DFT results

With SCAN+rVV10, we obtain for the neutral Ga vacancy (site 2 of 2) in CdGa4O7 [C2/c] (pure-element reservoirs, 24-atom supercell) (remark: doubtful: it includes the strain energy of another functional's geometry) a formation energy of 9.78 eV.